Computed values

transition-state theory on r2SCAN+rVV10 run on clean Ru(0001), reaction Hf(NMe2)4 → C8H23HfN4* + H* (by C-H scission; Hf(NMe2)4 = tetrakis(dimethylamido)hafnium) at a full inhibitor layer of benzotriazole (bound by benzotriazole → C6H5N3*; 1.9 per nm²), cell footprint 1.57 nm², gas pressure set to 10 Pa (remark: not checked against measurements; with estimated vibrations) finished: log10 of the prefactor of the reaction from the adsorbed state in s⁻¹ (250 °C) = 13.1, log10 of the rate constant of the reaction from the adsorbed state in s⁻¹ (250 °C) = 5.2